Task: estimate the HSE06 result for the (Va_{Ga} + Be_{Ga}) complex in beta-gallia (remark: Be_Ga–v_Ga(+1) can rearrange into a lower defect; a lower state of Be_Ga–v_Ga(+1) may be missing; Be_Ga–v_Ga can rearrange into a lower defect; v_Ga(+2) can rearrange into a lower defect; the host may rearrange around v_Ga(+2); v_Ga can rearrange into a lower defect).
Answer: binding energy of the complex (Fermi level at the host's own trapped hole's level, > 0 is attractive) 0.22 eV